Computed values

[HSE06 hybrid DFT] alpha-Si3N4, chromium-for-silicon substitution, on the 6c site with 4 N neighbours at a mean 1.74 Å (remark: a lower state may be missing; this method missed its lab check): lowest thermodynamically stable charge state = -2 e
[HSE06 hybrid DFT] amorphous gallium zinc oxide with an atomic Ga:Zn ratio of 5:1, O vacancy holding one H (charge 0; as H on metal; the missing O was bonded to 3 Ga; nearest metals Ga at 1.9 Å, Ga at 1.9 Å, Ga at 2.0 Å, Ga at 3.6 Å and Zn at 3.7 Å) (remark: not checked against measurements; a learned potential made the glass): energy relative to the average of the two neighboring charge states (positive if this form is never stable) = 0.87 eV